Computed values

With r²SCAN, we obtain for the (101) surface of RuNiSi4 [P4/mmm] (9.5 Å film) an average distance from each atom to its closest neighbor of 2.327 Å, a geometric slab thickness excluding atomic radii of 7.710 Å and a shortest interatomic distance d$_{min}$ of 2.275 Å.
Calculations on a (11$\bar{2}$0) slab of As2 Ba1 Hg1 Sr1 [P3m1] (4.6 Å film) with SevenNet-l3i5 (machine-learned potential) yield a surface energy σ of 0.31 J/m².
With MACE-MPA-0 (machine-learned potential), we obtain for Cd2 Mg1 O6 Zn3 [P31m] a v$_t$ (polycrystal) of 2.338 km s⁻¹ and a Debye temperature from elastic constants of 327.3 K.
With rev-vdW-DF2, we obtain for a two-dimensional (2D) nanosheet of S1 Se5 W3 (remark: doubtful) an electron affinity of 3.87 eV.
Calculations on Cu2BrCl [Cm] with PET-OMAD-S (machine-learned potential) yield a formation enthalpy of -0.35 eV atom⁻¹.
With PBE, we obtain for the (010) surface of InGaAlP3 [Imm2] (8.0 Å film) an ionization potential (IP) of 5.37 eV.
Calculations on a neutral Zr-on-Hf antisite defect ($\mathrm{Zr_{Hf}}$) in Hf1 Se2 Te2 Zr1 [P2/m] (24-atom cell, from the pure elements) with PET-OMat-S (machine-learned potential) (remark: doubtful: it includes the strain energy of another functional's geometry) yield a defect formation energy of -0.09 eV.
Calculations on a (100) slab of Si1 Sn1 [Pmma] (10.5 Å film, hydrogen-capped) with LDA yield an electron affinity of 3.71 eV.